First-principles data

Calculations on Hg in Al6Ga28In2N36 with VASP (PBE+U) yield an energy barrier for hole capture of 0.381 eV and a radiative capture coefficient for electrons of 0.281 10⁻¹³ cm³/s.

With VASP (PBE+U), we obtain for Zn in Al18Ga18N36 an energy barrier for hole capture of 0.0525 eV, a log10(c_p) of -5.41 cm³/s and an emission energy of 3.13 eV.